1. a-InGaZnO4 (cooling rate 3 K/ps), O atom (neighbours Ga at 1.87 Å (which has 4 O), Zn at 1.99 Å (5 O), In at 2.22 Å (6 O), In at 2.29 Å (6 O)), melt-quench model no. 8, without defects, 1 eV smearing, energy calibration from the experimental ZnO peak position: LAK with a full core hole on r2SCAN geometries (remark: not checked against measurements; a learned potential made the glass) O K-edge XAS peak cross-section (1st of 4 peaks) 1.04 Mb, O K-edge XAS peak cross-section (peak 2 of 4) 1.01 Mb, O K-edge XANES intensity at the top of peak 3 of 4 (as a cross section) 0.46 Mb, O K-edge XAS intensity at the top of peak 4 of 4 (as a cross section) 0.42 Mb